Simulation summary

compound	space group	case	functional	remark	result
V2Sn	I4/mmm	+2% biaxial strain in the (100) plane	PET-OMat-S (machine-learned potential)	without LO-TO splitting	highest optical phonon frequency at Γ 277 cm⁻¹
NaO2F2	C2/m	-	AM05	-	DOS within ~0.2 eV of EF 0.530 states/eV per atom